Ti2Co4GaAl [I-4m2] was studied in MS-B86bl (remark: doubtful: it includes the strain energy of another functional's geometry), where its energy difference ΔE with respect to the P4/mmm arrangement having 100% dissimilar-atom pairs equals 101.2 meV per atom.